Calculated properties

At the PBEsol level, a neutral Al-on-La antisite in La2Au3GaAl4 (P-4m2) (30-atom cell) shows a density of states N(E) averaged over approximately EF ± 0.4 eV of 0.445 states/eV per atom.
According to PBEsol, the Mg-La-Sn compound MgLaSn (Fmmm) (remark: doubtful: it relaxed to a cell whose proportions differ from the given one's by over 8%) has a calculated Eg of 0.00 eV.